Simulation summary

Formula & Symmetry & System & Theory & Remark & Result & measured \\
\hline
β-Si3N4 & - & Pd replacing Si (PdSi) & DD-RSH-CAM & less sure for a partly filled d or f shell & (-2/-3) level relative to the valence band maximum 4.91 eV; (-2/-3) level's depth below the conduction band minimum 1.97 eV; (-3/-4) level relative to the valence band maximum 5.48 eV; (-3/-4) level's depth below the conduction band minimum 1.40 eV & - \\
zinc-blende InP & F-43m & Ti on In's site & DFT-HSE06 & less sure for a partly filled d or f shell; this method missed its lab check & (+1/0) level relative to the valence band maximum 0.57 eV; (+1/0) level's depth below the conduction band minimum 0.85 eV & InP (F-43m): defect level below the conduction band = 0.63 eV (for Ti, donor, substitutional, DLTS), defect level below the conduction band = 0.63 eV (for Ti, deep donor, Ti3+/Ti4+ transition) \\
ZnInGaO4 & R3m, #160 & B replacing Ga (BGa) & DFT-HSE06 & the host's gap may be too narrow & (+1/0) level relative to the valence band maximum 1.05 eV; (+1/0) level's depth below the conduction band minimum 1.99 eV & - \\
4H-SiC & P63mc & W on C's site, on the 2b site with 4 Si neighbours at a mean 1.88 Å & DFT-HSE06 & spin-orbit coupling matters here, and is left out; less sure for a partly filled d or f shell; the host's gap may be too narrow & (0/-1) level relative to the valence band maximum 2.99 eV; (0/-1) level's depth below the conduction band minimum 0.15 eV & - \\
magnesium interstitial in hydrogenated silicon nitride glass (SiN:H), 20 at.% hydrogen & - & most stable site in each amorphous cell, cell-averaged & DFT-r2SCAN & not checked against measurements; the glass is a bond-switching model; the guest binds to a flaw of the glass in some cells; a charge between them is left out, as it didn't stay on the guest & (+2/0) level relative to the valence band maximum 1.55 eV & - \\
an extra Cu atom in amorphous CaMgSi2O6 & - & mean over cells' lowest sites & DFT-r2SCAN & not checked against measurements; a learned potential made the glass & (+2/+1) level relative to the valence band maximum 1.08 eV; (+1/-1) level relative to the valence band maximum 3.60 eV & - \\
2H-WS2 & - & Sb replacing W (SbW) & DD-RSH-CAM & a charge may not be stable; this method missed its lab check & (-1/-2) level relative to the valence band maximum 1.55 eV; (-1/-2) level's depth below the conduction band minimum 0.07 eV & - \\
Si-I & - & Cu interstitial (Cu_{i}), net spin moment: 0 μB for charge +1, 1 μB for charge 0 & DFT-r2SCAN & depends on the cell's size; this method missed its lab check & (+1/0) level relative to the valence band maximum 0.65 eV; (+1/0) level's depth below the conduction band minimum 0.12 eV & Si (Fd-3m): defect level below the conduction band = 0.15 eV (for Cu, donor, interstitial Cu) \\
Cl adatom on a freestanding GaSe monolayer & - & - & r²SCAN+rVV10 + spin-orbit coupling & such values missed their lab check & (+1/0) level relative to the valence band maximum 1.08 eV; (+1/0) level's depth below the conduction band minimum 1.49 eV; CTL (+1/0) w.r.t. vacuum -4.97 eV; (0/-1) level relative to the valence band maximum 1.37 eV; (0/-1) level's depth below the conduction band minimum 1.20 eV; CTL (0/-1) w.r.t. vacuum -4.69 eV & - \\
As2Se3 & C2/m & Na on As's site, on the 4i site with 3 Se neighbours at a mean 2.47 Å & DFT-HSE06 & this method missed its lab check & (0/-2) level relative to the valence band maximum 0.38 eV; (0/-2) level's depth below the conduction band minimum 0.64 eV & - \\
hexagonal CdSe & - & Ga replacing Cd (GaCd) & DD-RSH-CAM + a hydrogenic model with r²SCAN's band mass & spin-orbit coupling matters here, and is left out; this method missed its lab check & (+1/0) level relative to the valence band maximum 2.09 eV; (+1/0) level's depth below the conduction band minimum 0.02 eV & - \\
2H-MoSe2 & - & Zr replacing Mo (ZrMo) & G₀W₀@r²SCAN + r²SCAN+rVV10 relaxation energies & less sure for a partly filled d or f shell; a lower state may be missing; not converged with the cell's size; not checked against measurements & (0/-1) level relative to the valence band maximum 0.28 eV & - \\